ZrNCl (P213) | r2SCAN+rVV10 | density 4.87 g/cm³ | energy above competing phases 304 meV/atom | cohesive energy 5.91 eV/atom
CuMn2F6 (C2) | r2SCAN+U | density 4.28 g/cm³ | energy above competing phases 21 meV/atom
CsGaCl4 (cesium tetrachlorogallate) (I41/a, No. 88) | r2SCAN+rVV10 | density 2.90 g/cm³ | energy above competing phases 30 meV/atom | cohesive energy 3.33 eV/atom
GaTaO4 (I41md) | r2SCAN+rVV10 | density 8.08 g/cm³ | energy above competing phases 43 meV/atom | cohesive energy 6.50 eV/atom
LiCrAs (P4/nmm, No. 129) | r²SCAN | density 4.20 g/cm³ | energy above competing phases 91 meV/atom | cohesive energy 3.10 eV/atom | states at Fermi level 0.63 per eV per atom
Li3VO4 (lithium orthovanadate) (Imma, No. 74), no spin | r2SCAN+U | density 2.59 g/cm³
NaBiTi2O6 (P4mm) | r2SCAN+rVV10 | density 6.06 g/cm³ | energy above competing phases 57 meV/atom | cohesive energy 5.72 eV/atom; vs experiment: Na0.5Bi0.5TiO3 (alloy, rhombohedral perovskite, R3c): density = 6.01 g/cm³ (ceramic, X-ray density, powder XRD Rietveld)
Si4H9Cl5 (P1, No. 1) | r2SCAN+D4 | density 1.44 g/cm³ | energy above competing phases 95 meV/atom